RPBE//r2SCAN+rVV10 predicts that the reaction H* + H* → H2(g) (recombinative desorption) at neighbouring atoms of two dimers in one row (Si-H and Si-H) on H-passivated Si(001)-(2×1) with one Ge atom immediately below the reaction site (A = 2.36 nm² per surface cell) (remark: r2SCAN+rVV10 missed its lab check on barriers) has a ΔE‡ of 2.12 eV, an energy barrier of the reverse surface reaction, from adsorbed products of 0.00 eV and an overall energy barrier including desorption (largest rise from any state to a later one) of 2.12 eV. ωB97M-V//r2SCAN+rVV10 predicts that the ligand transfer F* + AlCl(CH3)2 → CH3* + AlFCl(CH3), which hands CH3 to a top Zn atom (originally bonded to 5 F) on ZnF<sub>2</sub>(110) (surface area of 1.65 nm² per cell) (remark: r2SCAN+rVV10 missed its lab check on barriers; a higher saddle may lie on the way) has a barrier height measured from the adsorbed state of 0.05 eV, a transition-state energy relative to the separated reactants of -2.08 eV, a transition-state energy relative to the adsorbed products of 0.00 eV and an overall barrier including desorption (largest rise from any state to a later one) of 2.50 eV. HSE06-D3(BJ)//r2SCAN+rVV10 gives the reaction SiCl2(g) + CH3* → CH2(SiHCl2)* (insertion in a surface bond) at a surface C atom at a step's edge on otherwise H-covered 4H-SiC(0001) with bilayer steps (a neighbouring C bears H, 2.62 nm² cell) (remark: not checked against measurements) a ΔE‡ (from the adsorbed state) of 2.17 eV, a transition-state energy relative to the separated reactants of 1.54 eV, a reverse activation barrier E<sub>a</sub>(rev) of 3.22 eV and an energetic span of the reaction path (largest rise from any state to a later one) of 2.17 eV. RPBE//r2SCAN+rVV10 predicts that the etch step (*O)2SiF2 + H2O(g) → (*O)SiF2(OH) + *OH (H2O breaking the Si-O back bond; once the site has reacted with 1 HF) on a-SiO<sub>2</sub>, surface OH number density = 4.1 per nm² (reactant-state bonds at one Si centre: r(Si–F) = 1.57/1.58 Å, r(Si–O) = 1.59/1.61 Å, cell area = 1.45 nm²) (remark: r2SCAN+rVV10 missed its lab check on barriers; one patch of a glass that a learned potential made; one site of one small amorphous model; the surface is metastable, as it has a lower form) has a barrier height measured from the adsorbed state of 1.44 eV, a transition-state energy relative to the separated reactants of 1.11 eV and a barrier height for the reverse reaction of 0.80 eV. RPBE//r2SCAN+rVV10 gives the reaction SiH3CH3(g) → SiH3* + CH3* (dissociative adsorption) at two top atoms that surface each other across a trough (bare Si and bare Si) on otherwise H-covered Si(110) (1.25 nm² cell) (remark: r2SCAN+rVV10 missed its lab check on barriers) a ΔE‡ (from the adsorbed state) of 0.85 eV, a transition-state energy relative to the separated reactants of 0.96 eV, a reverse activation barrier E<sub>a</sub>(rev) of 2.47 eV and an energetic span of the reaction path (largest rise from any state to a later one) of 0.96 eV. RPBE//r2SCAN+rVV10 predicts that the reaction O-H* + O-SiH2(NEt2)* → (O)2SiH2* + HNEt2 (later ligand exchange; following O-H* + SiH2(NEt2)2 → O-SiH2(NEt2)* + HNEt2; the grafted Si is bonded to one O of the surface) on non-crystalline InGaZnO<sub>4</sub> with 6.9 surface OH per nm² (A = 1.16 nm² per surface cell) (remark: r2SCAN+rVV10 missed its lab check on barriers; may be largely strain; one patch of a glass that a learned potential made) has a ΔE‡ of 0.87 eV, an energy barrier of the reverse surface reaction, from adsorbed products of -0.23 eV and an overall energy barrier including desorption (largest rise from any state to a later one) of 1.09 eV. HSE06-D3(BJ)//r2SCAN+rVV10 with a ωB97M-V cluster correction gives the etch step (*Ge)(*GeH)GeF2 + HF(g) → (*Ge)GeF3 + *GeH2 (HF breaking the Ge-Ge chain bond; once the site has reacted with 1 HF) on Ge(110):H (1 H per top Ge) (simulation cell of 1.36 nm²) (remark: r2SCAN+rVV10 missed its lab check on barriers) a barrier height ΔE‡ above the adsorbed pre-reaction complex of 1.85 eV, a transition-state energy relative to the separated reactants of 1.57 eV and a backward barrier of 1.52 eV. rev-vdW-DF2//r2SCAN+rVV10 predicts that the reaction O-H* + SiMe(NMe2)3 → O-SiMe(NMe2)2* + HNMe2 (SiMe(NMe2)3 = tris(dimethylamino)(methyl)silane) on non-crystalline Al<sub>2</sub>O<sub>3</sub> with 7.2 surface OH groups per square nanometer (A = 1.11 nm² per cell) (remark: r2SCAN+rVV10 missed its lab check on barriers; a higher saddle may lie on the way; one patch of a glass that a learned potential made; the slab has a lower form) has a barrier height measured from the adsorbed state of 0.69 eV and a transition-state energy relative to the separated reactants of -0.31 eV. rev-vdW-DF2//r2SCAN+rVV10 gives the reaction O-H* + Hf(OtBu)4 → O-Hf(OtBu)3* + tBuOH (Hf(OtBu)4 = tetrakis(tert-butoxo)hafnium) at a full inhibitor layer of (dimethylamino)trimethylsilane (bound by SiMe3(NMe2) + H* → SiC3H9* + C2H7N; 2.5 per nm²), less one molecule per cell, on amorphous HfO2 with 6.7 OH per nm² (1.19 nm² cell) (remark: not checked against measurements; crowded by its periodic images; one patch of a glass that a learned potential made) a barrier height measured from the adsorbed state of 1.65 eV. r2SCAN+rVV10 gives the reaction N-H* + GaMe3 → N-GaMe2* + CH4 (first ligand exchange) on β-Si<sub>3</sub>N<sub>4</sub>(0001) with 6.0 surface NH<sub>2</sub> and 6.0 surface NH species per square nanometre (A = 1.50 nm² per surface cell) (remark: this method missed its lab check on barriers) a ΔE‡ (from the adsorbed state) of 1.38 eV, a transition-state energy relative to the separated reactants of 0.31 eV and an energy barrier of the reverse surface reaction, from adsorbed products of 1.42 eV. rev-vdW-DF2//r2SCAN+rVV10 predicts that the reaction O-H* + Ru(dmpd)2 → O-Ru(dmpd)* + Hdmpd (Ru(dmpd)2 = bis(2,4-dimethylpentadienyl)ruthenium) on hydroxylated monoclinic ZrO2(-111), with 4.5 bridging OH per nm² (1.33 nm² cell) (remark: r2SCAN+rVV10 missed its lab check on barriers) has a barrier height measured from the adsorbed state of 1.28 eV and a transition-state energy relative to the separated reactants of 0.41 eV. HSE06-D3(BJ)//r2SCAN+rVV10 predicts that the reaction Sb (second layer) + Si (top layer) → Sb (top layer) + Si (second layer) (direct exchange between the top two layers; the two bonded atoms swap places directly, with no adatom or vacancy to help) on clean strained Si(001)-(2×1), ε<sub>∥</sub> = −1.5% (A = 2.29 nm² per surface cell) (remark: not checked against measurements; its electronic state is in doubt) has a ΔE‡ of 0.87 eV and a reverse activation barrier E<sub>a</sub>(rev) of 2.07 eV. rev-vdW-DF2//r2SCAN+rVV10 predicts that the reaction O-H* + Ru(PhEt)(Et-chd) → O-Ru(Et-chd)(PhEt·H)* (Ru(PhEt)(Et-chd) = (1-ethyl-1,4-cyclohexadiene)(ethylbenzene)ruthenium) on non-crystalline TiO<sub>2</sub> with 4.1 surface OH groups per square nanometer (A = 1.46 nm² per cell) (remark: r2SCAN+rVV10 missed its lab check on barriers; a higher saddle may lie on the way; a lower path may exist; crowded by its periodic images; one patch of a glass that a learned potential made; the saddle covers only part of the step) has a barrier height measured from the adsorbed state of 1.22 eV. optB88-vdW//r2SCAN+rVV10 predicts that the reaction C6H9* + H2 → hexyne + H* at a full inhibitor layer of 3-hexyne (bound by hexyne → C6H9* + ½ H2; 3.4 per nm²) on clean (110) surface of tungsten (A = 1.48 nm² per cell) (remark: r2SCAN+rVV10 missed its lab check on layers' densities and losses; a barrierless path may exist; a higher saddle may lie on the way; the saddle may be that of another motion) has a barrier height measured from the adsorbed state of 0.71 eV and a transition-state energy relative to the separated reactants of 0.47 eV. optB88-vdW//r2SCAN+rVV10 gives the reaction Si(nBu)(OH)3 → Si(nBu)(OH)2* + OH* (Si(nBu)(OH)3 = butyltrihydroxysilane) on bare TiN(100) slab (A = 1.16 nm² per cell) (remark: r2SCAN+rVV10 missed its lab check on barriers) a barrier height measured from the adsorbed state of 0.68 eV and a transition-state energy relative to the separated reactants of -1.24 eV. rev-vdW-DF2//r2SCAN+rVV10 predicts that the reaction NH2* → NH* + H* (decomposition of an adsorbed fragment; the group's H moves to a surface N atom that is three or more bonds from its site, and its N atom bonds to a surface Ga atom that is two bonds from its site) at two bonded surface atoms (Ga-NH2 and N-H) on otherwise unpassivated GaN(10-10) surface (A = 1.32 nm² per surface cell) (remark: r2SCAN+rVV10 missed its lab check on barriers) has an activation energy referenced to an intermediate of 1.45 eV and a reverse activation barrier E<sub>a</sub>(rev) of 1.09 eV. optB88-vdW//r2SCAN+rVV10 gives the reaction C6H6N* + H2O → aniline + OH* at a full inhibitor layer of aniline (bound by aniline + OH* → C6H6N* + H2O; 3.6 per nm²) on wurtzite-structure (B4) CoO(0001) with 5.7 bridging OH per nm², standing in for the native oxide of cobalt (A = 1.40 nm² per cell) (remark: r2SCAN+rVV10 missed its lab check on layers' densities and losses; includes a rearrangement of the surface; this method nearly closes the oxide's gap) a barrier height measured from the adsorbed state of 0.22 eV. optB88-vdW//r2SCAN+rVV10 gives the reaction O-H* + Hf(MeCp)2Me2 → O-Hf(MeCp)2Me* + CH4 (Hf(MeCp)2Me2 = dimethylbis(methylcyclopentadienyl)hafnium) on non-crystalline Ta<sub>2</sub>O<sub>5</sub> with 4.7 surface OH groups per square nanometer (A = 1.27 nm² per cell) (remark: r2SCAN+rVV10 missed its lab check on barriers; one patch of a glass that a learned potential made; the saddle covers only part of the step; the slab has a lower form) a barrier height measured from the adsorbed state of 0.40 eV and a transition-state energy relative to the separated reactants of -1.19 eV. rev-vdW-DF2 on r2SCAN+rVV10 geometries gives the reaction Si-H + HF → Si-F + H2 of one molecule with one Si-H bond in a-Si:H supercell of composition H<sub>12</sub>Si<sub>108</sub> (hydrogen atomic fraction 10%) (mean value for 3 representative bonds) (remark: barely checked against measurements; a learned potential made the glass; probably about 0.2 eV too low, to judge by coupled cluster on molecules) an activation energy relative to the molecule's lowest-energy state next to the bond of 1.29 eV. HSE06-D3(BJ)//r2SCAN+rVV10 with a ωB97M-V cluster correction predicts that the reaction Cl* + H* → HCl(g) (recombinative desorption) at neighbouring atoms of two dimers in one row (Si-Cl and Sn-H) on otherwise H-covered Si(001)-2×1 (2.36 nm² cell) (remark: r2SCAN+rVV10 missed its lab check on barriers; the saddle may be that of another motion) has a ΔE‡ of 2.36 eV, an energy barrier of the reverse surface reaction, from adsorbed products of 0.04 eV and an overall energy barrier including desorption (largest rise from any state to a later one) of 2.73 eV. PBE0-D3(BJ) on r2SCAN+rVV10 geometries gives the reaction Si-C + HF → Si-F + H-C of one molecule with one Si-C bond in amorphous SiOCN with 11 at.% H (Si<sub>40</sub>O<sub>40</sub>N<sub>18</sub>C<sub>10</sub>H<sub>14</sub> model) (at the bond with the lowest TS energy found) (remark: barely checked against measurements; the glass is a bond-switching model; probably about 0.2 eV too low, to judge by coupled cluster on molecules) an activation energy relative to the molecule's lowest-energy state next to the bond of 1.15 eV.